DFT results

r2SCAN+rVV10 gives bis(ethylcyclopentadienyl)ruthenium adsorbed on a full inhibitor layer of trichloro(propyl)silane (bound by Si(nPr)Cl3 → SiC3H7Cl2* + Cl*; 1.7 per nm²) on clean (100) surface of TiN (supercell area of 1.78 nm²) a minimum H(molecule)–Cl(inhibitor) distance of 2.63 Å, a Δz of the precursor's Ru from the undisturbed layer's top heavy atom, positive above it of 1.0 Å and a total Bader charge of the adsorbed molecule of 0.00 e.
r2SCAN+rVV10 gives tricarbonyl(trimethylenemethane)ruthenium adsorbed on a full inhibitor layer of dichlorodimethylsilane (bound by SiMe2Cl2 + H* → SiC2H6Cl* + HCl; 2.6 per nm²) on a-Si3N4 with 4.3 NH2/nm² and 4.3 NH/nm² (supercell area of 1.16 nm²) (remark: one patch of a glass that a learned potential made; the slab has a lower form) a minimum H(molecule)–Cl(inhibitor) distance of 2.72 Å, a Δz of the precursor's Ru from the undisturbed layer's top heavy atom, positive above it of 2.4 Å and a total Bader charge of the adsorbed molecule of -0.01 e.